Computed values

[r²SCAN, with faces that a learned potential relaxed and DFT didn't] W3B2 in Cmmm, face: (0 2 1): energy of formation of a 5 nm nanocrystal based on surface slabs optimised with an ML potential instead of DFT = 0.018 eV atom⁻¹
[G₀W₀@r²SCAN (with r²SCAN's spin-orbit coupling added)] β-HfMo2O8: theoretical lowest direct energy gap at the G0W0 level including spin–orbit interaction = 4.92 eV, theoretical G0W0+SOC direct–fundamental gap difference = 0.10 eV